Computed values

Task: estimate the r2SCAN meta-GGA result for Cu4AgIn [C2/m] (on the lattice of Au4AgIn) (remark: without LO-TO splitting).
Answer: highest zone-center phonon frequency 129 cm⁻¹

Experiment gives unstrained BeTe (zinc blende, F-43m) a band gap of 2.8 eV (300 K, indirect, optical reflection).
Task: estimate the HSE06 hybrid DFT result for B3 BeTe (+1% uniaxial strain along [001]).
Answer: theoretical band gap 2.67 eV

Q: What does DFT (PBEsol) give for Rb2K2HgP2 [R-3m]?
A: The lowest optical phonon at the zone centre (negative if imaginary) is 42.25 cm⁻¹.

Task: estimate the r2SCAN meta-GGA result for ordered Mg0.4Cd0.2Zn0.4O [I-4m2] (remark: without LO-TO splitting).
Answer: highest zone-center phonon frequency 634 cm⁻¹

Q: What does r2SCAN meta-GGA give for Ta2WTiC2 [Pm]?
A: The electron-phonon coupling constant λ is 0.230 and the electrons' mean free path at 300 K is 8.927 nm.

Q: What does HSE06 hybrid DFT give for P3O4Br [P4/mmm]?
A: The mean electron effective mass is 0.20 electron masses.

Q: What does r2SCAN meta-GGA give for Hf2ZrRh [P4/mmm]?
A: The density of states within about 0.2 eV of the Fermi level is 0.908 states/eV per atom, the shear modulus (Hill average) is 53.30 GPa, the Young's modulus (Hill average) is 140.9 GPa, the elastic constant C11 is 204.1 GPa, the elastic constant C12 is 114.7 GPa and the elastic constant C13 is 95.66 GPa.

Q: What does DFT (PBEsol) give for LaPdIn3 [I4mm]?
A: The volume is 24.2 Å³ per atom.

Q: What does HSE06 hybrid DFT give for BiAlO2S [P4mm]?
A: The volume is 15.2 Å³ per atom.

Q: What does r2SCAN meta-GGA give for MgZn2S2Se [P3m1] (on the lattice of CdZn2S2Se)?
A: The theoretical band gap is 2.11 eV.

Task: estimate the DFT (PBEsol) result for ordered Ti0.5Zr0.5Cu [P4mm] (remark: without LO-TO splitting).
Answer: highest zone-center phonon frequency 272 cm⁻¹

Task: estimate the r2SCAN meta-GGA result for SrMgS2O8 [R-3] (+1.5% biaxial strain in the (0001) plane).
Answer: volume 11.9 Å³ per atom

Task: estimate the r2SCAN meta-GGA result for Zn3CoN [P4/mmm] (-1% uniaxial strain along [001]).
Answer: net magnetic moment 0.18 μB per atom

Q: What does r2SCAN meta-GGA give for Hf2MoPd [P4/mmm]?
A: The resistivity at 300 K is 16.9 μΩ cm.

Q: What does PBE0 give for ordered SrZr0.5Ti0.5O3 [Pm] (remark: doubtful: it includes the strain energy of another functional's geometry)?
A: The energy of mixing from SrTiO3 and SrZrO3 in the P21/m structure is 8.577 meV/atom.

Q: What does PET-OMat-S (machine-learned potential) give for HfPt3S8 [P-3m1] (remark: doubtful: it includes the strain energy of another functional's geometry)?
A: The formation energy is -0.67 eV per atom.

Q: What does HSE06 hybrid DFT give for AgMg2GaSe4 [I-42m]?
A: The theoretical band gap is 2.49 eV.

Task: estimate the PET-OMat-S (machine-learned potential) result for Ga3VO7 [R3m].
Answer: elastic constant C44 53.19 GPa, Poisson's ratio (Hill average) 0.328, longitudinal speed of sound in a polycrystal 6.569 km/s, transverse speed of sound in a polycrystal 3.327 km/s and elastic Debye temperature 478.7 K

When unstrained V2O3 (R-3c) is measured, the ordered moment is 1.2 μB (for V).
Task: estimate the PBEsol+SOC result for karelianite (V2O3) (-2% biaxial strain in the (10-10) plane).
Answer: density of states within about 0.2 eV of the Fermi level 0.363 states/eV per atom, largest spin moment on one atom 0.993 μB and largest orbital moment on one atom, in size 0.011 μB

Q: What does PET-OMat-S (machine-learned potential) give for CoCu2 [C2/m]?
A: The lowest optical phonon at the zone centre (negative if imaginary) is 141.8 cm⁻¹.

Task: estimate the HSE06 hybrid DFT result for Al3NAs2 [I-4m2] (+1.5% biaxial strain in the (001) plane).
Answer: theoretical smallest direct gap 1.214 eV

Q: What does OFR2 give for LaCu2Ga3 [P6/mmm]?
A: The formation energy is -0.46 eV per atom.

Q: What does DFT (PBEsol) give for KCaSb [P4/nmm]?
A: The hole mass (harmonic mean over directions) is 2.313 m_e, the shear modulus (Hill average) is 9.96 GPa, the Young's modulus (Hill average) is 25.67 GPa, the elastic constant C11 is 39.77 GPa and the elastic constant C12 is 4.49 GPa.

Task: estimate the r2SCAN meta-GGA result for B2 KH (+1.2% biaxial strain in the (001) plane) (remark: without LO-TO splitting).
Answer: highest zone-center phonon frequency 410 cm⁻¹

Q: What does r2SCAN meta-GGA give for La3GaO6 [Cmc21] (at 12 GPa)?
A: The lattice constant a is 9.106 Å, the lattice constant b is 11.49 Å, the lattice constant c is 5.574 Å, the density is 6.633 g/cm³, the mean distance to the nearest neighbour is 2.070 Å and the mean distance from the La site to its 7 nearest neighbours is 2.447 Å.

Q: What does r2SCAN+D3(BJ) give for KLiMgSe2 [I-4m2] (remark: doubtful: it includes the strain energy of another functional's geometry)?
A: The formation energy is -1.49 eV per atom.

Q: What does r2SCAN+D3(BJ)-ATM give for TaTiC2 [P4/mmm]?
A: The volume is 10.6 Å³ per atom.

Q: What does DFT (PBEsol) give for BaCa2Zn2 [Cmmm]?
A: The density is 3.640 g/cm³, the mean distance to the nearest neighbour is 2.972 Å, the lattice constant a is 4.448 Å, the lattice constant b is 16.64 Å, the lattice constant c is 4.294 Å and the mean distance from the Ba site to its 2 nearest neighbours is 3.464 Å.

Task: estimate the HSE06 hybrid DFT result for ordered TiPdIn0.5Ga0.5 [P-6m2].
Answer: density of states within about 0.2 eV of the Fermi level 0.569 states/eV per atom

Q: What does rVV10 give for MoVTe4 [P-6m2] (-3% uniaxial strain along [1-100])?
A: The largest spin moment on one atom is 1.020 μB, the energy relative to the unstrained cell is 6.883 meV/atom and the uniaxial stress, positive in tension is -2.746 GPa.

Q: What does r2SCAN0 give for YInS2 [R-3m] (on the lattice of YInSe2)?
A: The theoretical band gap is 2.50 eV.

Task: estimate the r2SCAN meta-GGA result for HgAlSF [P3m1] (remark: doubtful: it includes the strain energy of another functional's geometry).
Answer: formation energy -1.62 eV per atom